IrPt<sub>8</sub>(001) (I4/mmm), 5.8 Å film
functional: r²SCAN
surface energy per unit area: 2.11 J m-2

Fe<sub>4</sub>Ni(10-11) (R-3m), 8.4 Å film
functional: r²SCAN
surface energy per unit area: 2.40 J m-2

AuGa2 (Fm-3m), (111) surface, 10.5 Å film
functional: GGA-PBEsol
surface energy per unit area: 0.81 J m-2

Al<sub>3</sub>Ni<sub>2</sub>Rh(110) (P4/mmm), 12.3 Å film
functional: GGA-PBEsol
surface energy per unit area: 1.89 J m-2

AgBiMg(110) (F-43m), 21.1 Å film
functional: r2SCAN+SOC
remark: doubtful: it includes the strain energy of another functional's geometry
surface energy per unit area: 0.53 J m-2

MgTi2C (P63/mmc), (10-10) surface, 13.3 Å film
functional: AM05
remark: doubtful: it includes the strain energy of another functional's geometry
surface energy per unit area: 2.34 J m-2

GeTiV(001) (Pnma), 8.0 Å film
functional: PET-MAD-S 1.6 (machine-learned potential)
surface energy per unit area: 2.50 J m-2

RuSn<sub>3</sub>Sr(100) (I4mm), 7.2 Å film
functional: HSE
remark: doubtful: it includes the strain energy of another functional's geometry
surface energy per unit area: 0.81 J m-2

AlCu<sub>2</sub>Ni(100) (I-4m2), 5.4 Å film
functional: WC
remark: doubtful: it includes the strain energy of another functional's geometry
surface energy per unit area: 1.93 J m-2

In<sub>3</sub>La<sub>3</sub>RhSn<sub>2</sub>(10-10) (P-62m), 13.3 Å film
functional: r2SCAN+SOC
remark: doubtful: it includes the strain energy of another functional's geometry
surface energy per unit area: 0.79 J m-2

CGaTi<sub>2</sub>(11-20) (R-3m), 7.6 Å film
functional: PET-MAD-S 1.6 (machine-learned potential)
surface energy per unit area: 2.62 J m-2

LaMg<sub>5</sub>Sr<sub>4</sub>(110) (P4/mmm), 5.7 Å film
functional: GGA-PBEsol
surface energy per unit area: 0.57 J m-2

IrAu2Zn5 (I4/mmm), (100) surface, 10.0 Å film
functional: DFT-LDA
remark: doubtful: it includes the strain energy of another functional's geometry
surface energy per unit area: 2.00 J m-2

Zr2PdSi2 (Immm), (100) surface, 5.7 Å film
functional: SevenNet-0 (machine-learned potential)
surface energy per unit area: 1.89 J m-2

Ag<sub>2</sub>SeO<sub>4</sub> (silver selenate) (Fddd), (001)-oriented surface, 9.4 Å film
functional: r2SCAN+D3(BJ)
surface energy per unit area: 0.50 J m-2

Sc<sub>8</sub>Te(10-10) (P-62m), 21.7 Å film
functional: HSE03
remark: doubtful: it includes the strain energy of another functional's geometry
surface energy per unit area: 1.39 J m-2

V2Mo (I4/mmm), (110) surface, 8.5 Å film
functional: GGA-PBEsol
surface energy per unit area: 2.80 J m-2

Bi<sub>2</sub>F<sub>8</sub>Fe(010) (C2/m), 11.0 Å film
functional: HSE
surface energy per unit area: 0.37 J m-2

Mo<sub>5</sub>Ta<sub>2</sub>(0001) (R-3m), 12.8 Å film
functional: GGA-PBEsol
surface energy per unit area: 3.25 J m-2

Cr<sub>6</sub>Ti<sub>7</sub>(10-11) (R-3m), 4.1 Å film
functional: HSE
remark: doubtful: it includes the strain energy of another functional's geometry
surface energy per unit area: 2.50 J m-2

CeAgAs2 (P4/nmm), (100) surface, 4.0 Å film
functional: GGA-PBEsol
surface energy per unit area: 1.17 J m-2

Ta2Ru3Al (P4/mmm), (101) surface, 11.8 Å film
functional: HSE
remark: doubtful: it includes the strain energy of another functional's geometry
surface energy per unit area: 2.99 J m-2

BrK<sub>3</sub>O(100) (P4/mbm), 14.5 Å film
functional: HSE
surface energy per unit area: 0.27 J m-2

AgBrH<sub>3</sub>N(010) (P2<sub>1</sub>/m), 11.8 Å film
functional: rev-vdW-DF2
remark: doubtful: it includes the strain energy of another functional's geometry
surface energy per unit area: 0.18 J m-2

In<sub>2</sub>ScY<sub>2</sub>(100) (P4/mbm), 15.6 Å film
functional: GGA-PBEsol
surface energy per unit area: 1.42 J m-2

ScIrCoGa (F-43m), (110) surface, 6.4 Å film
functional: r²SCAN
remark: doubtful: the cells may be in different spin or electronic states, so their differences needn't come from the stated change
surface energy per unit area: 1.93 J m-2

Ge<sub>2</sub>MgO<sub>6</sub>Sn(001) (C2/c), 8.0 Å film
functional: DFT-LDA
remark: doubtful: it includes the strain energy of another functional's geometry
surface energy per unit area: 1.03 J m-2

Cl<sub>2</sub>CuLi<sub>4</sub>N(100) (Immm), 7.2 Å film
functional: r²SCAN
surface energy per unit area: 0.90 J m-2

VPdAu (I4mm), (110) surface, 13.6 Å film
functional: SevenNet-0 (machine-learned potential)
surface energy per unit area: 1.40 J m-2

Hg<sub>2</sub>MgTe<sub>5</sub>Zn<sub>2</sub>(100) (Imm2), 4.4 Å film
functional: SevenNet-0 (machine-learned potential)
surface energy per unit area: 0.12 J m-2

AlCu<sub>2</sub>(001) (I4<sub>1</sub>/amd), 16.7 Å film
functional: HSE
remark: doubtful: it includes the strain energy of another functional's geometry
surface energy per unit area: 1.47 J m-2

Ga<sub>3</sub>InPSb<sub>3</sub>(010) (P1), 8.5 Å film
functional: r²SCAN
surface energy per unit area: 0.47 J m-2